Simulation summary

We ran PBEsol on HSE06 geometries on the beryllium-beryllium pair (Be_Si–Be_Si) in 4H-silicon carbide (4H polytype, charge -1, spin 1/2, on the hexagonal site of Si and the hexagonal site of Si, about C1 symmetry, nucleus: Be with 3 C at 1.73 to 1.89 Å, part of the defect, 2.17 Å from the atom with the most spin) and found that its isotropic ⁹Be hyperfine coupling a is 0.96 MHz, its axial ⁹Be hyperfine coupling b (A∥ = a + 2b) is -1.10 MHz, its quadrupole coupling eQVzz/h of ⁹Be is 1.11 MHz and its net spin on the atom (in its Voronoi cell) is 0.049 electrons. When the adsorbed product of the step O-H* + O-Hf(NEtMe)3* → (O)2Hf(NEtMe)2* + HNEtMe (earlier: Hf(NEtMe)4 binds at O-H and loses NEtMe as HNEtMe) on non-crystalline InGaZnO4 carrying 6.9 OH per nm² of surface (surface coverage 0.86 nm⁻²) is calculated with r²SCAN on r²SCAN+rVV10 geometries (remark: one small patch, and a learned potential made the glass; the surface is metastable, as it has a lower form; the product may have lower forms), the shift of the vacuum level by the adsorbate (relative to the adsorbate-free surface) is -0.73 eV. When the Co-N pair (Co on Al's site and interstitial N) in Al in Fm-3m (108-site supercell, 1.96 Å apart, sharing no host neighbours, N beside 3 Al) is calculated with PBEsol on rescaled r²SCAN geometries (remark: not checked against measurements), the binding energy (positive if they attract) is -0.460 eV. We ran PBEsol on rescaled r²SCAN geometries on one carbon atom introduced into the amorphous Ta50N32O18 structure (single cell, most stable site, Ta neighbors at 2.18, 2.19, 2.21, 2.27, 2.27, 2.35 Å, ZPE not included) (remark: not checked against measurements; a cell of the glass isn't fully settled; a most stable site has a host atom moved to another place, and a lower one may have been missed; a learned potential made the glass) and found that its solution energy at the most stable site (per atom, from diamond) is -1.15 eV. When Ta substituting for Sc at the Σ5 (310)[001] symmetric tilt grain boundary in L1_2-Al3Sc (one impurity atom per 1.06 nm²) is calculated with RPBE (remark: not checked against measurements), the segregation energy from a substitutional site in bulk Al3Sc (negative if bound) (most stable site) is -0.44 eV. We ran r²SCAN+rVV10 on an F atom (bonded to Si, and to Hf of the surface; F-Si 1.68 Å, F-surface Hf 2.32 Å) of intact adsorbed SiF4 on bare monoclinic HfO2(-111) (coverage 0.76 per nm²) (remark: at best metastable, as a reacted form is lower) and found that its height above the adsorbate-free surface's top heavy atom is 0.8 Å. When an ordered monolayer of the alkyne C20H38 (R-C≡CH → RCC* + ½ H2, R = octadecyl) on bare Ta(110) (3.72 molecules per nm², 2 per cell) is calculated with rev-vdW-DF2, the number of gauche bonds in the tails is 0 per cell, the mean number of bonds to the surface is 6 per molecule and the mean bond length from the molecule's C to the surface's Ta is 2.24 Å. When the magnesium-boron pair (Mg_B–B_N) in h-boron nitride in #194 (using measured cell parameters, net charge +1) is calculated with r2SCAN (remark: such values missed their lab check), the initial-state N 1s binding-energy shift from the perfect crystal (mean over 2 atoms 2.3 Å from the defect's centre) is 1.30 eV, the initial-state N 1s binding-energy shift from the perfect crystal (mean over 2 atoms 2.7 Å from the defect's centre) is 1.01 eV, the initial-state N 1s binding-energy shift from the perfect crystal (mean over 2 atoms 2.9 Å from the defect's centre) is 0.60 eV, the initial-state N 1s binding-energy shift from the perfect crystal (mean over 2 atoms 3.0 Å from the defect's centre) is 1.75 eV and the initial-state N 1s binding-energy shift from the perfect crystal (one atom 3.6 Å from the defect's centre) is 1.47 eV. When the reaction O-Zr(NMe2)3* → O-ZrH(NMe2)2* + MeN=CH2 (β-hydride elimination; following O-H* + Zr(NMe2)4 → O-Zr(NMe2)3* + HNMe2; the grafted Zr is bonded to two O of the surface) on hydroxylated m-ZrO2(-111) (4.5 bridging OH nm⁻²) (lateral cell size 1.33 nm²) is calculated with r²SCAN+rVV10 (remark: not checked against measurements), the activation barrier is 1.87 eV, the reverse barrier (from the adsorbed products) is 0.18 eV and the overall barrier (largest rise from any state to a later one, desorption included) is 2.54 eV. When a Si atom (bonded to 4 N at 1.77 to 1.91 Å; 3.5 Å from the defect's centre; 1.4 Å into the amorphous Si3N4 from the interface at the N face (000-1) of GaN) at interstitial H (charge +1; 0.2 Å into the amorphous Si3N4 from the interface at the N face (000-1) of GaN) in a stack of Si3N4 on polar-face GaN is calculated with PBEsol ΔSCF on HSE06 geometries (remark: atoms' shifts narrowly missed their lab check; one small model of the interface; the frozen core made Si's shifts 12% too large in test molecules), the core-level Si 2p binding-energy shift (relative to the mean line inside the amorphous Si3N4 without the defect) is 1.06 eV, the initial-state part of the Si 2p shift (relative to the mean line inside the amorphous Si3N4 without the defect) is 1.28 eV and the final-state (screening) part of the Si 2p shift (relative to the mean line inside the amorphous Si3N4 without the defect) is -0.22 eV. We ran PBE0-D4//rev-vdW-DF2 on solid Ti(C8H14NO2)2(NEt2)2 (C8H14NO2 has SMILES COCCN=C(C)C=C(C)[O-]) (molecular crystal, space group P21/c, 4 formula units per primitive cell, hypothetical packing copied from the Zr analogue) (remark: the same calculation in rev-vdW-DF2 missed its lab check on differences between like compounds) and found that its static sublimation energy (no vibrations) is 121.1 kJ/mol, its sublimation enthalpy at 298 K (estimated as the static energy minus 2RT) is 116.1 kJ/mol and its D4 dispersion part of the static sublimation energy is 152.8 kJ/mol. We ran RPBE//rev-vdW-DF2 on the reaction Al(N(CH3)2)3* → Al(N(CH3)2)2* + N(CH3)2* on Al/Ni-terminated NiAl(110) precovered with 6.1 Cl per nm² (1.64 nm² cell) (remark: the layer rearranges into a higher form than its reference, and a lower one may exist; the search may have missed a lower arrangement of the layer; the reactant is unbound in this method, so this means little) and found that its activation barrier from the adsorbed reactant is 0.65 eV. When the reaction O-In(acac)2* + H2O → O-In(OH)(acac)* + Hacac (co-reactant's ligand exchange; following O-H* + In(acac)3 → O-In(acac)2* + Hacac; the grafted In is bonded to one O and one OH of the surface) on hydroxylated wurtzite ZnO(0001), with 5.6 bridging OH per nm² (1.08 nm² cell) is calculated with transition-state theory on RPBE//r²SCAN+rVV10 (remark: r2SCAN+rVV10 missed its lab check on barriers; a lower path may exist; the polar slab has an unscreened field; this method's largest rise lies between other states), the log10 of the rate of crossing the barrier in s⁻¹ (from the gas at 1 Torr, per free site, 200 °C) is -1.2, the log10 of the rate of crossing the barrier in s⁻¹ (from the gas at 1 Torr, per free site, 300 °C) is -0.7, the log10 of the rate of crossing the barrier in s⁻¹ (from the gas at 1 Torr, per free site, 400 °C) is -0.3, the log10 of the rate constant of crossing the barrier in s⁻¹ (from an intermediate, 100 °C) is 4.8, the log10 of the rate constant of crossing the barrier in s⁻¹ (from an intermediate, 200 °C) is 6.6 and the log10 of the rate constant of crossing the barrier in s⁻¹ (from an intermediate, 300 °C) is 7.8. We ran HSE06 on a Si vacancy with added H near the interface of SiO2 on Si(001) (model 2) (depth in Si = 2.7 Å, relative to interface 1) (remark: one site in one model; includes a wider rearrangement of the stack; not checked against measurements) and found that its binding energy (positive if bound) relative to a free H atom (charge +1 before and after) is 2.79 eV, its binding energy (positive if bound) relative to a free H atom (charge 0 before and after) is 2.89 eV, its binding energy (positive if bound) relative to a free H atom (charge -1 before and after) is 2.96 eV, its binding energy (positive if bound) relative to a free H atom (Fermi level at the VBM of Si) is 2.81 eV, its binding energy (positive if bound) relative to a free H atom (Fermi level at mid-gap of Si) is 2.89 eV and its binding energy (positive if bound) relative to a free H atom (Fermi level at the CBM of Si) is 2.96 eV. We ran r²SCAN+rVV10 on a loss peak (mostly the scissor of NH2 bonded to Si) in the infrared difference spectrum (after less before, reacting groups only, field normal to the surface, 20 cm-1 line width) of the step N-H* + HfCl4 → N-HfCl3* + HCl on a-Si3N4 with 4.3 NH2 sites/nm² and 4.3 NH sites/nm² (A_cell = 1.2 nm²) (remark: such values missed their lab check in r2SCAN+rVV10; one small patch, and a learned potential made the glass; the product may have lower forms) and found that its harmonic wavenumber is 1572 cm-1. When an O atom (bonded to 3 Ga; 3.34 Å from the defect) at an O vacancy holding two H (charge +2; as one H on metal and a hydroxyl; the missing O was bonded to 2 In and 1 Ga; nearest metals In at 2.0 Å, In at 2.1 Å, Ga at 2.8 Å, Ga at 3.0 Å and Ga at 3.4 Å) in amorphous In-Ga-Zn oxide (In:Ga:Zn = 3:2:1) is calculated with HSE06 on r²SCAN geometries (remark: such values missed their lab check; a learned potential made the glass), the quadrupole coupling C_Q of ¹⁷O is 5.34 MHz. We ran rev-vdW-DF2 on an ordered monolayer of the thiol C4H10S (R-SH → RS* + ½ H2, R = butyl) on bare CoSi2(111), ending in a Si-Co-Si trilayer (4.1 × 10¹⁴ molecules/cm², 2 per cell) and found that its number of gauche bonds in the tails is 0 per cell, its mean number of bonds to the surface is 2 per molecule, its mean bond length from the molecule's S to the surface's Si is 2.22 Å and its mean bond length from the molecule's S to the surface's Co is 2.33 Å. When an ordered monolayer of the carboxylic acid C13H26O2 (R-COOH → RCOO* + H*, R = dodecyl, H* on a surface anion) on bare (10-10) surface of AlN is calculated with rev-vdW-DF2 (remark: this kind of calculation missed its lab check), the packing density with the lowest energy per molecule (out of 2.59, 3.24 and 4.32) is 3.24 molecules/nm². When one impact of a neutral 25 eV Kr atom on adsorbate-free W(110) (at normal incidence, lateral offsets 0.87 Å from W at the top and 0.84 Å from W 2.1 Å down from the top, surface at 0 K, at F_max on the projectile) is calculated with r²SCAN+rVV10 on r²SCAN geometries (remark: not checked against measurements; one trajectory, not a mean), the potential energy (relative to the slab at rest and the projectile far away) is 14.85 eV. When interstitial N in NbAl3 in I4/mmm (under 1 bar of N2, if no compound forms) is calculated with PBEsol on rescaled r²SCAN geometries (remark: not checked against measurements), the log10 of the solubility in N atoms per host atom (100 °C) is -11.3, the log10 of the solubility in N atoms per host atom (400 °C) is -8.4 and the log10 of the solubility in N atoms per host atom (800 °C) is -6.9. When an ordered monolayer of the amine C10H6F17N (R-NH2 → RNH2*, R = 1H,1H,2H,2H-perfluorodecyl) on clean rutile TiO2 (110) surface (2.61 × 10¹⁴ molecules/cm², 1 per cell) is calculated with r²SCAN+rVV10 on rev-vdW-DF2 geometries (remark: not checked against measurements; sensitive to the slab's thickness), the reaction energy per molecule (from the uncoated surface and the gas, negative if favourable) is -2.32 eV. We ran r2SCAN on hafnium diffusion via vacancies in titanium silicon carbide in #194 (substitutional on the Si site, paired with V_Si) and found that its Bader charge of Hf (at the transition state) is 0.04 e, its magnetic moment of Hf (at the transition state) is 0 μB, its relaxation volume (at the transition state) is 7.7 Å³, its shortest Hf-Ti distance (at the transition state) is 2.53 Å, its shortest Hf-Si distance (at the transition state) is 2.62 Å and its shortest Hf-C distance (at the transition state) is 3.25 Å. When an As dangling bond (backed by two Ga and one Al) near the interface of Al2O3 on As-terminated GaAs(001) (1.0 Å into the GaAs from interface 2, the lower As-terminated (001) face of GaAs against Al2O3, total charge +1, reaction: among the atoms of As-H, a step that breaks As-H and forms As-H and As-As) is calculated with r²SCAN + transition-state theory with a kT/h prefactor (remark: one path at one site in one model; a more direct path may be much lower; not checked against measurements), the log10 of the zero-point-corrected forward rate per second (at 125 °C) is 0.2, the log10 of the zero-point-corrected forward rate per second (at 400 °C) is 5.6, the log10 of the zero-point-corrected reverse rate per second (at 125 °C) is -3.6 and the log10 of the zero-point-corrected reverse rate per second (at 400 °C) is 3.4. We ran r²SCAN molecular dynamics on one impact of a neutral 15 eV Ar atom on F-modified Si(100) (13.5 F nm⁻² added to the bare p(2×2) buckled-dimer reconstruction) (incident along the normal, aimed at a point 0.1 Å from the highest atom, which is F, on a line that passes 0.10 Å from F 1.0 Å above the top and 1.01 Å from Si 0.2 Å below the top, slab at 0 K, depths below the host's highest atom, negative above it) (remark: the total energy wasn't well conserved; one trajectory, not a mean) and found that its kinetic energy of the slab (at 96.7 fs) is 5.73 eV, its kinetic energy of the slab (at 138 fs) is 4.07 eV, its kinetic energy of the slab (at 180 fs) is 4.17 eV, its kinetic energy of the slab (at 222 fs) is 3.50 eV, its kinetic energy of the slab (at 294 fs) is 3.93 eV and its kinetic energy of the slab (at 330 fs) is 3.57 eV.